WC gives Al3 Au1 Ca3 Si2 (space group #189) (cell parameters taken from Ca3NiAl3Si2) a N(E) within ~0.2 eV of E_F of 0.229 states/eV per atom.
PBEsol gives δ-WC (biaxially strained by -1.5% in the (11-20) plane) a N(E) within ~0.2 eV of E_F of 0.151 states/eV per atom, a mean magnitude of the group velocity on the Fermi surface of 5.507 10⁵ m/s, an E_strain of 13.48 meV per atom and a mean in-plane stress σ_∥ (positive = tensile) of -14.40 GPa.
optB88-vdW predicts that Ti5 W1 (space group #2) has a N(E) within ~0.2 eV of E_F of 1.367 states/eV per atom.
r2SCAN+SOC predicts that 1T-PtTe2 has a N(E) within ~0.2 eV of E_F of 0.388 states/eV per atom and a mean magnitude of the group velocity on the Fermi surface of 4.846 10⁵ m/s.
r2SCAN predicts that CaBi (space group P63/mmc) (+0.8% biaxial strain in the (0001) plane) has a N(E) within ~0.2 eV of E_F of 0.336 states/eV per atom, a mean magnitude of the group velocity on the Fermi surface of 7.707 10⁵ m/s and a mean in-plane stress σ_∥ (positive = tensile) of 0.656 GPa.
rev-vdW-DF2 gives Al2 Ru3 Ti1 (space group #65) a N(E) within ~0.2 eV of E_F of 0.744 states/eV per atom.
HSE06 predicts that Al1 Ni6 Zr1 (space group #123) (biaxially strained by -1.5% in the (110) plane) has a N(E) within ~0.2 eV of E_F of 0.431 states/eV per atom, an E_strain of 5.642 meV per atom and a mean in-plane stress σ_∥ (positive = tensile) of -5.157 GPa.
rSCAN gives ScHfIrCu (space group F-43m) a N(E) within ~0.2 eV of E_F of 0.633 states/eV per atom and a mean magnitude of the group velocity on the Fermi surface of 4.211 10⁵ m/s.
r2SCAN predicts that Nb4SiGeC2 (space group P-6m2) has a N(E) within ~0.2 eV of E_F of 0.342 states/eV per atom.
PBEsol gives Lu1 P2 Ta1 (space group #194) a N(E) within ~0.2 eV of E_F of 0.066 states/eV per atom, a shear modulus (VRH average) of 85.12 GPa, a VRH Young's modulus of 213.7 GPa, a single-crystal elastic constant C11 of 242.1 GPa, a single-crystal elastic constant C12 of 104.4 GPa and a single-crystal elastic constant C13 of 96.92 GPa.
HSE06 gives Nb1 V2 (space group #227) a N(E) within ~0.2 eV of E_F of 1.280 states/eV per atom.
optPBE-vdW predicts that Co1 Ru2 (space group #194) has a N(E) within ~0.2 eV of E_F of 1.403 states/eV per atom, a spin polarization around the Fermi energy of 7.02 % and a maximum atom-resolved spin moment of 0.866 μB.
WC predicts that Ag1 Mg1 Sn2 Sr1 (space group #119) has a N(E) within ~0.2 eV of E_F of 0.229 states/eV per atom.
vdW-DF-cx gives Ag1 Cu1 Ga1 Sc1 (space group #216) a N(E) within ~0.2 eV of E_F of 0.358 states/eV per atom and a mean magnitude of the group velocity on the Fermi surface of 6.111 10⁵ m/s.
mBEEF predicts that Mo1 Ti2 (space group #123) has a N(E) within ~0.2 eV of E_F of 1.632 states/eV per atom.
HSE06 gives ScPtPdIn (space group F-43m) (-3.6% biaxial strain in the (111) plane) a N(E) within ~0.2 eV of E_F of 0.370 states/eV per atom, a mean magnitude of the group velocity on the Fermi surface of 8.371 10⁵ m/s, an E_strain of 39.34 meV per atom and a mean in-plane stress σ_∥ (positive = tensile) of -10.15 GPa.
rVV10 predicts that MoI6 (space group R-3) (at 8 GPa) has a N(E) within ~0.2 eV of E_F of 0.598 states/eV per atom.
WC predicts that Sn3PbSi2 (space group Imm2) has a N(E) within ~0.2 eV of E_F of 0.092 states/eV per atom.
rVV10 predicts that Al2B (space group P63/mmc) (on the lattice of Al2C) has a N(E) within ~0.2 eV of E_F of 0.327 states/eV per atom.
AM05 gives V2Ru3Zn (space group P4/mmm) a N(E) within ~0.2 eV of E_F of 0.662 states/eV per atom.
HSE12s gives La3 O1 Y1 (space group #221) (P = 0.5 GPa) a N(E) within ~0.2 eV of E_F of 0.753 states/eV per atom.
HISS predicts that Li1 Si1 Sr1 (space group #194) (remark: doubtful) has a N(E) within ~0.2 eV of E_F of 0.475 states/eV per atom.
BEEF-vdW predicts that Ga2AlAsSb2 (space group P3m1) has a N(E) within ~0.2 eV of E_F of 0.045 states/eV per atom.
HISS gives Ba2 Bi1 Cd6 Sb1 (space group #38) (cell parameters taken from Ba2In6BiSb) a N(E) within ~0.2 eV of E_F of 0.215 states/eV per atom.
PBEsol predicts that ordered Ga1.5Al0.5NAs (space group #42) has a N(E) within ~0.2 eV of E_F of 0.177 states/eV per atom.
LDA predicts that D022 Pd3In has a N(E) within ~0.2 eV of E_F of 0.425 states/eV per atom and a mean magnitude of the group velocity on the Fermi surface of 6.168 10⁵ m/s.
GAM predicts that TiAl3-type VPd3 (strained +4.5% in shear between [100] and [001]) has a N(E) within ~0.2 eV of E_F of 1.140 states/eV per atom, a mean magnitude of the group velocity on the Fermi surface of 2.464 10⁵ m/s, a spin polarization around the Fermi energy of 44.69 % and a maximum atom-resolved spin moment of 1.900 μB.
WC predicts that Hf1 O4 W1 (space group #65) has a N(E) within ~0.2 eV of E_F of 0.742 states/eV per atom.
LDA gives C1 N3 Ti4 (space group #47) (cell parameters taken from Hf4CN3) a N(E) within ~0.2 eV of E_F of 0.498 states/eV per atom.
r2SCAN predicts that Al4 Ta2 Zr1 (space group #139) (remark: doubtful: the average over energy may be far from the value at the Fermi level itself, and can even change the other way) has a N(E) within ~0.2 eV of E_F of 0.293 states/eV per atom.
r2SCAN predicts that Ba1 La1 Na2 (space group #123) has a N(E) within ~0.2 eV of E_F of 1.240 states/eV per atom, a single-crystal elastic constant C11 of 22.89 GPa, a single-crystal elastic constant C12 of 2.48 GPa, a single-crystal elastic constant C13 of 8.07 GPa, a single-crystal elastic constant C33 of 18.55 GPa and a single-crystal elastic constant C44 of 6.98 GPa.
HISS gives Ba2 O6 Sn1 Ta1 (space group #123) (under uniaxial strain of +1.5% in the [110] direction, other dimensions fixed) a N(E) within ~0.2 eV of E_F of 0.081 states/eV per atom, an E_strain of 3.012 meV per atom and an applied uniaxial stress (σ > 0 for tension) of 4.191 GPa.